DFT results

formula; symmetry; method; calculated energy gap [eV]
Na4SrSeI4; I4/mmm; HSE06; 3.78